With DD-RSH-CAM, we obtain for Bi at the Zr position in triclinic HfZrO₄ (P1̄) (ordered alloy) a nearest-neighbour Bi–O distance, charge state +1 of 2.05 Å, an off-center distance of the Bi dopant, charge state +1 of 0.04 Å, a nearest-neighbour Bi–O distance, charge state -1 of 2.16 Å and an off-center distance of the Bi dopant, charge state -1 of 0.08 Å.

Calculations on a Co atom (bonded to 3 C and N, and to 2 Al and Ru of the surface) of intact adsorbed Co(CO)3(NO) on bare RuAl(110) surface (adsorption density 1.00 nm⁻²) with r²SCAN+rVV10 (remark: at best metastable, as a reacted form is lower) yield a minimum Co–C bond length of 1.77 Å, a max. Co-C bond distance of 1.93 Å, a bond length d(Co-N) of 1.92 Å, a closest Co–Al contact distance to the surface of 2.45 Å, a length of the longest bond from cobalt to surface aluminum of 2.51 Å and a distance from adsorbate Co to the bonded surface Ru atom of 2.57 Å.